Calculated properties

1. Cu4ScSn (F-43m), Cu-site Zn, 1 in 16: GAM DOS within ~0.4 eV of E_F 0.577 states/eV per atom
2. K2PdNiH6 (P-3m1), neutral Ni interstitial, 30-atom cell: HSE06 hybrid DFT DOS within ~0.4 eV of E_F 0.089 states/eV per atom
3. ordered Hf0.5Zr0.25Ti0.25N (P4/mmm), N-site O (next to 4 Hf and 2 Zr), 1 in 16: SOGGA DOS within ~0.4 eV of E_F 0.382 states/eV per atom
4. C8Si5W3 (Pm), neutral W vacancy (site 1 of 3), 64-atom cell: HSE06 hybrid DFT DOS within ~0.4 eV of E_F 0.146 states/eV per atom
5. NiSiZr (P4/nmm), Ni-site Al, 1 in 8: r2SCAN+rVV10 DOS within ~0.4 eV of E_F 0.522 states/eV per atom
6. Al3Co2Ru (P4/mmm), neutral Co vacancy, 24-atom cell: HSE06 hybrid DFT DOS within ~0.4 eV of E_F 0.262 states/eV per atom
7. Cu19Pd (P4/mmm): r2SCAN meta-GGA DOS within ~0.4 eV of E_F 0.293 states/eV per atom
8. IrScTi (P31m), neutral Sc vacancy, 27-atom cell: rev-vdW-DF2 DOS within ~0.4 eV of E_F 1.077 states/eV per atom
9. Al4AuPt3Y2 (P-4m2), neutral Al vacancy (site 1 of 3), 30-atom cell: r2SCAN+rVV10 DOS within ~0.4 eV of E_F 0.534 states/eV per atom
10. full-Heusler Ga2LiRh, neutral Rh vacancy, 64-atom cell: r2SCAN+rVV10+SOC DOS within ~0.4 eV of E_F 0.330 states/eV per atom
11. 1T-NbS2 (P-3m1): rVV10 DOS within ~0.4 eV of E_F 0.558 states/eV per atom
12. Cu4GaGe (Imma), Pt substituting for Cu (next to 7 Cu, 4 Ga and 1 Ge), 6.25% Pt: r2SCAN+D3(BJ) (remark: doubtful: the cells may differ in a second way, such as a distortion that only some of them made, so their differences needn't come from the stated change) DOS within ~0.4 eV of E_F 0.226 states/eV per atom
13. SbSiTe2Y4 (P2/m), Te-site P (site 2 of 2), 25% P: r2SCAN meta-GGA DOS within ~0.4 eV of E_F 0.200 states/eV per atom
14. A15 Mo3Si (Pm-3n), Ga substituting for Mo, 1 in 24: HSE12s DOS within ~0.4 eV of E_F 0.393 states/eV per atom
15. B2 ruthenium monosilicide: r2SCAN meta-GGA DOS within ~0.4 eV of E_F 0.148 states/eV per atom
16. Ba2Ga3Si (Fmmm), Si-site In, 1 in 4: vdW-DF3-opt1 DOS within ~0.4 eV of E_F 0.547 states/eV per atom
17. Ag2RuZn5 (Fmmm), neutral Ag vacancy, 32-atom cell: HSE06 hybrid DFT DOS within ~0.4 eV of E_F 0.259 states/eV per atom
18. Ir2La5Zn5 (C2/m): r2SCAN+D3(BJ)-ATM DOS within ~0.4 eV of E_F 0.804 states/eV per atom
19. Eu2InZn3 (Cm): r2SCAN meta-GGA DOS within ~0.4 eV of E_F 1.933 states/eV per atom, spin polarisation in the vicinity of the Fermi level 72.59 %, maximum local spin moment 6.913 μB, formation energy referenced to the Imma phases of EuIn2 and EuZn2 2.207 meV/atom
20. Au4Hf3 (I4/mmm): r2SCAN+SOC DOS within ~0.4 eV of E_F 0.388 states/eV per atom
21. CaPPt (P-6m2), Pt-site Ag, 25% Ag: DFT (PBEsol) DOS within ~0.4 eV of E_F 0.355 states/eV per atom
22. BaO8P2Sc (P-3m1), neutral P vacancy, 36-atom cell: DFT (PBEsol) DOS within ~0.4 eV of E_F 0.559 states/eV per atom
23. palladium silicide (Fm-3m): MS-B86bl DOS within ~0.4 eV of E_F 0.469 states/eV per atom
24. ordered Hf0.25Ti0.75TaSi (Amm2): DFT (PBEsol) DOS within ~0.4 eV of E_F 0.591 states/eV per atom, Voigt–Reuss–Hill shear modulus 126.8 GPa, isotropic Young's modulus in the Voigt–Reuss–Hill (VRH) scheme 310.0 GPa, maximum zone-centre phonon frequency ω_max of the modelled cell 434.4 cm^-1, formation energy referenced to the P4/mbm phases of TaTiSi and HfTaSi 4.941 meV/atom, ν (Hill average) 0.223
25. ordered Ir3In0.5Al0.5 (P4/mmm), Ir-site Au (next to 4 In and 8 Ir), 1 in 24: HSE06 hybrid DFT DOS within ~0.4 eV of E_F 0.708 states/eV per atom
26. Ni7Sn8 (P2/m), neutral antisite Ni on the Sn sublattice (next to 7 Ni), 30-atom cell: DFT (PBEsol) DOS within ~0.4 eV of E_F 0.559 states/eV per atom
27. Au2InNi (P4/mmm), neutral antisite In on the Ni sublattice, 32-atom cell: HSE06 hybrid DFT DOS within ~0.4 eV of E_F 0.354 states/eV per atom
28. RuIr3 (Pm-3m), neutral Ir-on-Ru antisite, 32-atom cell: DFT (PBEsol) DOS within ~0.4 eV of E_F 0.892 states/eV per atom
29. NbS3Se5W3 (Cm), neutral Se vacancy (site 5 of 5), 24-atom cell: rVV10 DOS within ~0.4 eV of E_F 0.217 states/eV per atom
30. Mo3S7TeV (Pm): HISS DOS within ~0.4 eV of E_F 0.210 states/eV per atom
31. Al2Cu2FeHf2Pd (Pmm2), Pd-site Au, 1 in 4: DFT (PBEsol) DOS within ~0.4 eV of E_F 0.526 states/eV per atom, net spin magnetic moment per cell 0.000 μB, maximum local spin moment 1.331 μB
32. CS3Y4 (I4/mmm), S-site Cl (site 1 of 2), 1 in 12: mBEEF DOS within ~0.4 eV of E_F 0.309 states/eV per atom